PBEsol run on SrTaNb2O6 (#38), biaxially strained by -2% in the (100) plane finished: calculated E_gap = 0.00 eV
WC run on InGa2N3 (#146) finished: calculated E_gap = 0.68 eV